{"formula": "Ti12GaSn3", "sg": "Pmmm", "xc": "r2SCAN meta-GGA", "electrons per atom (filled shells, Ti 3d)": 2.9, "band centre from the Fermi level (filled shells, Ti 3d) [eV]": -1.30, "electrons per atom (filled shells, Ga 4s)": 1.2, "band centre from the Fermi level (filled shells, Ga 4s) [eV]": -6.92, "electrons per atom (filled shells, Ga 4p)": 2.9, "band centre from the Fermi level (filled shells, Ga 4p) [eV]": -2.39}
{"formula": "Na2Tl3InI6", "sg": "C2/m", "xc": "r²SCAN+rVV10", "electrons per atom (filled shells, I 5p)": 5.4, "band centre from the valence band top (filled shells, I 5p) [eV]": -2.36}
{"formula": "LiEu4(CN2)3I3", "sg": "P63/mmc", "xc": "r2SCAN meta-GGA", "electrons per atom (filled shells, N 2p)": 3.9, "band centre from the valence band top (filled shells, N 2p) [eV]": -5.98, "electrons per atom (filled shells, I 5p)": 5.4, "band centre from the valence band top (filled shells, I 5p) [eV]": -5.17}
{"formula": "Na2CuRhCl6", "sg": "R3", "xc": "r2SCAN meta-GGA", "electrons per atom (filled shells, Cu 3d)": 9.7, "band centre from the valence band top (filled shells, Cu 3d) [eV]": -0.88, "electrons per atom (filled shells, Rh 4d)": 7.7, "band centre from the valence band top (filled shells, Rh 4d) [eV]": -2.25, "electrons per atom (filled shells, Cl 3p)": 5.5, "band centre from the valence band top (filled shells, Cl 3p) [eV]": -3.31}
{"formula": "Ta4MnFe3", "sg": "P4/mmm", "xc": "r2SCAN meta-GGA", "electrons per atom (filled shells, Ta 5d)": 4.0, "band centre from the Fermi level (filled shells, Ta 5d) [eV]": -2.84, "electrons per atom (filled shells, Mn 3d)": 6.0, "band centre from the Fermi level (filled shells, Mn 3d) [eV]": -1.98, "electrons per atom (filled shells, Fe 3d)": 6.8, "band centre from the Fermi level (filled shells, Fe 3d) [eV]": -2.19}
{"formula": "La4SnGeTe2", "sg": "P2/m", "xc": "r²SCAN+rVV10", "electrons per atom (filled shells, La 5d)": 2.0, "band centre from the Fermi level (filled shells, La 5d) [eV]": -1.91, "electrons per atom (filled shells, La 4f)": 0.1, "band centre from the Fermi level (filled shells, La 4f) [eV]": -1.25, "electrons per atom (filled shells, Sn 5s)": 1.3, "band centre from the Fermi level (filled shells, Sn 5s) [eV]": -6.36}
{"formula": "Ag2GaAl3", "sg": "P21/m", "xc": "r2SCAN meta-GGA", "electrons per atom (filled shells, Al 3p)": 2.2, "band centre from the Fermi level (filled shells, Al 3p) [eV]": -3.93}
{"formula": "A-site-ordered perovskite ErCu3Fe4O12", "xc": "r²SCAN+U", "electrons per atom (filled shells, O 2p)": 5.1, "band centre from the valence band top (filled shells, O 2p) [eV]": -3.07}
{"formula": "Lu5Ge3O", "sg": "P63/mcm", "xc": "r2SCAN meta-GGA", "electrons per atom (filled shells, Lu 5d)": 2.0, "band centre from the Fermi level (filled shells, Lu 5d) [eV]": -3.10, "electrons per atom (filled shells, Lu 4f)": 14, "band centre from the Fermi level (filled shells, Lu 4f) [eV]": -5.21, "electrons per atom (filled shells, Ge 4s)": 1.3, "band centre from the Fermi level (filled shells, Ge 4s) [eV]": -8.89}
{"formula": "Li5In4", "sg": "P-3m1", "xc": "r2SCAN meta-GGA", "electrons per atom (filled shells, In 5s)": 1.2, "band centre from the Fermi level (filled shells, In 5s) [eV]": -5.93, "electrons per atom (filled shells, In 5p)": 2.6, "band centre from the Fermi level (filled shells, In 5p) [eV]": -2.56}
{"formula": "C12H22N6O10", "sg": "P-1", "xc": "r²SCAN+rVV10", "electrons per atom (filled shells, C 2p)": 2.6, "band centre from the valence band top (filled shells, C 2p) [eV]": -5.71, "electrons per atom (filled shells, H 1s)": 0.6, "band centre from the valence band top (filled shells, H 1s) [eV]": -6.23, "electrons per atom (filled shells, O 2p)": 4.5, "band centre from the valence band top (filled shells, O 2p) [eV]": -3.73}
{"formula": "EuAuIn", "sg": "Pnma", "xc": "r2SCAN meta-GGA", "electrons per atom (filled shells, Eu 5d)": 1.6, "band centre from the Fermi level (filled shells, Eu 5d) [eV]": -2.91, "electrons per atom (filled shells, Eu 4f)": 6.9, "band centre from the Fermi level (filled shells, Eu 4f) [eV]": -0.38, "electrons per atom (filled shells, Au 5d)": 9.6, "band centre from the Fermi level (filled shells, Au 5d) [eV]": -4.90}
{"formula": "CaNiSi", "sg": "C2/m", "xc": "r2SCAN meta-GGA", "electrons per atom (filled shells, Ni 3d)": 9.0, "band centre from the Fermi level (filled shells, Ni 3d) [eV]": -2.12, "electrons per atom (filled shells, Si 3p)": 3.5, "band centre from the Fermi level (filled shells, Si 3p) [eV]": -3.13}
{"formula": "HfNbMn4", "sg": "F-43m", "xc": "r2SCAN meta-GGA", "electrons per atom (filled shells, Hf 5d)": 3.2, "band centre from the Fermi level (filled shells, Hf 5d) [eV]": -2.10, "electrons per atom (filled shells, Nb 4d)": 4.5, "band centre from the Fermi level (filled shells, Nb 4d) [eV]": -1.87, "electrons per atom (filled shells, Mn 3d)": 5.7, "band centre from the Fermi level (filled shells, Mn 3d) [eV]": -2.89}
{"formula": "Mg2InSbN4", "sg": "Pmn21", "xc": "r2SCAN meta-GGA", "electrons per atom (filled shells, Sb 5p)": 1.4, "band centre from the valence band top (filled shells, Sb 5p) [eV]": -3.53, "electrons per atom (filled shells, N 2p)": 4.5, "band centre from the valence band top (filled shells, N 2p) [eV]": -1.86}
{"formula": "Nb2FeSi2", "sg": "Immm", "xc": "r2SCAN meta-GGA", "electrons per atom (filled shells, Nb 4d)": 4.4, "band centre from the Fermi level (filled shells, Nb 4d) [eV]": -2.65, "electrons per atom (filled shells, Fe 3d)": 6.9, "band centre from the Fermi level (filled shells, Fe 3d) [eV]": -2.42, "electrons per atom (filled shells, Si 3p)": 2.9, "band centre from the Fermi level (filled shells, Si 3p) [eV]": -4.25}
{"formula": "LaNiIrAl5", "sg": "Imm2", "xc": "r2SCAN meta-GGA", "electrons per atom (filled shells, Ir 5d)": 8.2, "band centre from the Fermi level (filled shells, Ir 5d) [eV]": -3.34, "electrons per atom (filled shells, Al 3p)": 2.1, "band centre from the Fermi level (filled shells, Al 3p) [eV]": -3.50}
{"formula": "AgAl2", "sg": "P3m1", "xc": "r2SCAN meta-GGA", "electrons per atom (filled shells, Ag 4d)": 9.7, "band centre from the Fermi level (filled shells, Ag 4d) [eV]": -5.75, "electrons per atom (filled shells, Al 3p)": 2.2, "band centre from the Fermi level (filled shells, Al 3p) [eV]": -4.35}
{"formula": "BaOsO4Br", "sg": "C2/m", "xc": "r²SCAN+rVV10", "electrons per atom (filled shells, Br 4p)": 5.7, "band centre from the valence band top (filled shells, Br 4p) [eV]": -1.69}
{"formula": "Y2Co2NiB6", "sg": "Cmmm", "xc": "r2SCAN meta-GGA", "electrons per atom (filled shells, B 2p)": 2.6, "band centre from the Fermi level (filled shells, B 2p) [eV]": -3.99}
{"formula": "LaCoPdSi2", "sg": "I-4m2", "xc": "r2SCAN meta-GGA", "electrons per atom (filled shells, La 5d)": 2.3, "band centre from the Fermi level (filled shells, La 5d) [eV]": -2.65, "electrons per atom (filled shells, La 4f)": 0.2, "band centre from the Fermi level (filled shells, La 4f) [eV]": -2.11, "electrons per atom (filled shells, Co 3d)": 7.8, "band centre from the Fermi level (filled shells, Co 3d) [eV]": -2.24}
{"formula": "Zn2SbBr", "sg": "I-42d", "xc": "r²SCAN+rVV10", "electrons per atom (filled shells, Br 4p)": 5.6, "band centre from the valence band top (filled shells, Br 4p) [eV]": -3.88}
{"formula": "C18H16CoN6O2S2", "sg": "P-1", "xc": "r²SCAN+rVV10", "electrons per atom (filled shells, Co 3d)": 7.2, "band centre from the valence band top (filled shells, Co 3d) [eV]": -2.13, "electrons per atom (filled shells, C 2p)": 2.5, "band centre from the valence band top (filled shells, C 2p) [eV]": -5.94, "electrons per atom (filled shells, O 2p)": 4.7, "band centre from the valence band top (filled shells, O 2p) [eV]": -4.55}
{"formula": "CoNiCuAl", "sg": "F-43m", "xc": "r2SCAN meta-GGA", "electrons per atom (filled shells, Al 3p)": 2.7, "band centre from the Fermi level (filled shells, Al 3p) [eV]": -3.95}
{"formula": "Ba5Au6", "sg": "Cmmm", "xc": "r2SCAN meta-GGA", "electrons per atom (filled shells, Ba 5p)": 6.0, "band centre from the Fermi level (filled shells, Ba 5p) [eV]": -14.24, "electrons per atom (filled shells, Au 5d)": 9.8, "band centre from the Fermi level (filled shells, Au 5d) [eV]": -4.55}
{"formula": "C4H14Br2N2", "sg": "P21/c", "xc": "r²SCAN+rVV10", "electrons per atom (filled shells, C 2p)": 3.0, "band centre from the valence band top (filled shells, C 2p) [eV]": -4.67, "electrons per atom (filled shells, H 1s)": 0.6, "band centre from the valence band top (filled shells, H 1s) [eV]": -5.61, "electrons per atom (filled shells, N 2p)": 3.9, "band centre from the valence band top (filled shells, N 2p) [eV]": -7.53}
{"formula": "Rb3MoF6", "sg": "P21/c", "xc": "r²SCAN+U", "electrons per atom (filled shells, Rb 4p)": 6.0, "band centre from the valence band top (filled shells, Rb 4p) [eV]": -9.89, "electrons per atom (filled shells, Mo 4d)": 3.9, "band centre from the valence band top (filled shells, Mo 4d) [eV]": -2.36, "electrons per atom (filled shells, F 2p)": 5.7, "band centre from the valence band top (filled shells, F 2p) [eV]": -4.00}
{"formula": "CaNbN2", "sg": "R-3m", "xc": "r2SCAN meta-GGA", "electrons per atom (filled shells, Nb 4d)": 3.2, "band centre from the Fermi level (filled shells, Nb 4d) [eV]": -4.42, "electrons per atom (filled shells, N 2p)": 4.3, "band centre from the Fermi level (filled shells, N 2p) [eV]": -4.35}
{"formula": "Ce6Pd13Cd4", "sg": "Im-3m", "xc": "r2SCAN meta-GGA", "electrons per atom (filled shells, Ce 5d)": 2.2, "band centre from the Fermi level (filled shells, Ce 5d) [eV]": -2.61, "electrons per atom (filled shells, Ce 4f)": 1.2, "band centre from the Fermi level (filled shells, Ce 4f) [eV]": -0.43, "electrons per atom (filled shells, Pd 4d)": 9.3, "band centre from the Fermi level (filled shells, Pd 4d) [eV]": -3.18}
{"formula": "Sc3RuGa2", "sg": "P4/mmm", "xc": "r2SCAN meta-GGA", "electrons per atom (filled shells, Sc 3d)": 1.9, "band centre from the Fermi level (filled shells, Sc 3d) [eV]": -1.94, "electrons per atom (filled shells, Ru 4d)": 7.4, "band centre from the Fermi level (filled shells, Ru 4d) [eV]": -2.18, "electrons per atom (filled shells, Ga 4s)": 1.2, "band centre from the Fermi level (filled shells, Ga 4s) [eV]": -6.63}
{"formula": "La4YAu5", "sg": "P4/mmm", "xc": "r2SCAN meta-GGA", "electrons per atom (filled shells, Au 5d)": 9.6, "band centre from the Fermi level (filled shells, Au 5d) [eV]": -4.88}
{"formula": "RbCe2Br8", "sg": "P-1", "xc": "r²SCAN+U", "electrons per atom (filled shells, Rb 4p)": 6.0, "band centre from the Fermi level (filled shells, Rb 4p) [eV]": -9.97, "electrons per atom (filled shells, Ce 5d)": 1.9, "electrons per atom (filled shells, Ce 4f)": 1.0, "band centre from the Fermi level (filled shells, Ce 4f) [eV]": -0.67, "electrons per atom (filled shells, Br 4p)": 5.3}